α-cristobalite SiO2(101) with 4.9 single silanols per nm², C atom (in a molecule with no bond to the surface; bonded to 2 H, C and P) of intact adsorbed BuPO3H2, coverage 0.61 per nm² / r²SCAN ΔSCF on r²SCAN+rVV10 geometries (remark: not checked against measurements) / core-level C 1s binding-energy shift (relative to C bonded to 2 H, C and P in gaseous BuPO3H2): -0.10 eV / initial-state part of the C 1s shift (relative to C bonded to 2 H, C and P in gaseous BuPO3H2): 0.44 eV / final-state (screening) part of the C 1s shift (relative to C bonded to 2 H, C and P in gaseous BuPO3H2): -0.54 eV
adsorbate-free W(110), reaction WCl4* → WCl3* + Cl* (further dissociation; following WCl5 → WCl4* + Cl*; the grafted W is bonded to four W of the surface), surface supercell of 1.13 nm² / r²SCAN+rVV10 (remark: not checked against measurements; other bonds change too) / reverse activation barrier Ea(rev): 1.58 eV
thermal ALD of iridium films on the Ir(111) substrate from the amidinate [Ir(Me-amd)(CO)2] with consecutive O2 and NH3 steps, doses: 10 Pa for 2 s then 100 Pa for 10 s then 100 Pa for 10 s, with 5 s purges, Me-amd: N,N'-dimethylacetamidinate / a mean-field microkinetic model on r²SCAN+rVV10//rev-vdW-DF2 (worse than guessing on published processes) (remark: this model missed its lab check; the model has no sink for the precursor's carbon, so any that stays limits growth) / ALD window start temperature (temperature scan 50 to 400 °C): 175 °C
free pair of neutral potassium and xenon atoms, in the lowest electronic state located / scalar-relativistic r²SCAN / energy gap between the two lowest electronic configurations found at 0.3 Å: 0.16 eV / energy gap between the two lowest electronic configurations found at 0.8 Å: 0.37 eV / energy gap between the two lowest electronic configurations found at 1 Å: 0.55 eV / energy gap between the two lowest electronic configurations found at 1.1 Å: 0.36 eV / energy gap between the two lowest electronic configurations found at 1.2 Å: 0.67 eV / energy gap between the two lowest electronic configurations found at 1.3 Å: 0.32 eV
4H-silicon carbide [No. 186], Co_Si center, 2b site, 4 C neighbours, mean distance 1.89 Å, μi = μi(elemental phase) / DFT-HSE06 (remark: a hybrid suits this metal reservoir poorly; not checked against measurements) / ΔHf (EF = E_VBM + Eg/2): 3.80 eV / preferred defect charge q with the electron chemical potential at mid-gap: -1 e / formation energy at the VBM for charge state +1: 3.33 eV / formation energy at the VBM for charge state 0: 4.20 eV / formation energy at the VBM for charge state -1: 5.37 eV / formation energy at the VBM for charge state -2: 7.21 eV
interstitial Mg in amorphous Ta50N32O18, largest-void insertion with ionic relaxation, mean of the per-site values / RPBE on r²SCAN geometries (remark: not checked against measurements; a learned potential made the glass; the glass settled further at some sites) / solution energy relative to bulk Mg: -0.82 eV
reaction (CH3)3CNH2* + O* → (CH3)3CNH* + OH* on the Mo(110) surface / harmonic transition-state theory on RPBE//rev-vdW-DF2 (remark: a lower minimum lies just before the saddle) / log10 of the forward rate constant in s⁻¹ at 200 °C, per site at unit coverages: 2.4 / log10 of the forward rate constant in s⁻¹ at 300 °C, per site at unit coverages: 4.2 / log10 of the forward rate constant in s⁻¹ at 400 °C, per site at unit coverages: 5.4
an adlayer of MeCp on Si-terminated PtSi(011) (axes b < a < c), 1.58 nm² cell / rev-vdW-DF2 / work function at a coverage of 0.6 per nm²: 4.61 eV / average net Bader charge on each adsorbate at 0.6 nm^-2: -1.07 e / work function at a coverage of 1.3 per nm²: 4.30 eV / average net Bader charge on each adsorbate at 1.3 nm^-2: -1.12 e / work function at a coverage of 1.9 per nm²: 4.06 eV / average net Bader charge on each adsorbate at 1.9 nm^-2: -1.15 e
AlIr [No. 221], freestanding 1.12-nm-thick (111)-oriented thin film, thickness 13 atomic layers, two Al-terminated surfaces, T = 300 K, I ∥ [10-1], resolved by atomic-sphere weights / DFT-r2SCAN / ballistic conductance projected onto layer 1 from the top (Al), normalised to the total: 3.3 % / ballistic conductance projected onto layer 2 from the top (Ir), normalised to the total: 20.0 % / ballistic conductance projected onto layer 3 from the top (Al), normalised to the total: 1.7 % / ballistic conductance projected onto layer 4 from the top (Ir), normalised to the total: 12.3 % / ballistic conductance projected onto layer 5 from the top (Al), normalised to the total: 0.7 % / ballistic conductance projected onto layer 6 from the top (Ir), normalised to the total: 11.6 %
a-InGaZnO4 obtained at a quenching rate of 270 K ps⁻¹, O atom (bonded to 3 In; 3.35 Å from the defect) at interstitial H (charge -1; as a hydroxyl; nearest metals Ga at 2.3 Å, Ga at 2.8 Å, In at 3.3 Å, In at 3.3 Å and In at 3.6 Å) / HSE06 on r²SCAN geometries (remark: such values missed their lab check; a learned potential made the glass; metals trap two of the electrons, and in HSE06 such forms are almost never as stable as charge +1) / C_Q (e²qQ/h) of ¹⁷O: 4.85 MHz
single Y adatom on suspended graphene containing a divacancy with its 4 edge atoms alternately replaced by N and O, at its adsorption site / r²SCAN+rVV10 (remark: this method missed its lab check) / distance of the atom from the monolayer mid-plane: 0.73 Å
amorphous multicomponent oxide with In, Ga and Zn cations in a mole ratio of 1:4:1, metal with a share of the trapped electrons at an O vacancy (charge 0) / HSE06 ΔSCF on r²SCAN geometries (remark: not checked against measurements; a learned potential made the glass; some sites include a lasting rearrangement of the glass) / mean Ga 2p core-level binding-energy shift over 13 Ga sites (relative to the Ga mean in the defect-free film): -0.29 eV / lowest shift in Ga 2p core-electron binding energy (ΔCEBE) among 13 gallium sites, measured from the gallium mean in the defect-free film: -0.99 eV / ΔBE(Ga 2p) relative to the Ga mean in the defect-free film (max of 13 Ga sites): 0.15 eV / 1σ scatter in ΔEB(Ga 2p) over 13 sites where the atom is Ga: 0.28 eV / mean Ga 2p core-level binding-energy shift over the 9 sites bonded to 3 O (relative to the Ga mean in the defect-free film): -0.27 eV / mean Ga 2p core-level binding-energy shift over the 4 sites bonded to 4 O (relative to the Ga mean in the defect-free film): -0.33 eV